Simulation summary

## Ca3Fe2W2O12 (R3m)
r2SCAN+U results
electrons per atom (filled shells, Fe 3d): 5.6
band centre from the valence band top (filled shells, Fe 3d): -5.60 eV
electrons per atom (filled shells, W 5d): 3.0
band centre from the valence band top (filled shells, W 5d): -4.70 eV
electrons per atom (filled shells, O 2p): 5.1
band centre from the valence band top (filled shells, O 2p): -2.68 eV

## KNaCmNbO5 (P4/nmm)
r2SCAN results
electron density of states mass: 1.0 m_e
effective density of conduction states at 300 K: 2.7e+19 per cm³
distance to the next conduction band of its spin: 0.06 eV
hole mass: 3.0 m_e
hole density of states mass: 4.2 m_e
effective density of valence states at 300 K: 2.2e+20 per cm³

## InGa7As8 (F-43m)
r2SCAN results
electron density of states mass: 0.048 m_e
effective density of conduction states at 300 K: 2.6e+17 per cm³
distance to the next conduction band: 0.47 eV
hole mass: 0.39 m_e
hole density of states mass: 1.4 m_e
effective density of valence states at 300 K: 4e+19 per cm³

## CH3LiO3 (Pna21)
r2SCAN with spin–orbit coupling results
valence spin splitting: 9 meV
valence spin splitting coefficient α: 0.10 eV Å
conduction spin splitting: 0.00 meV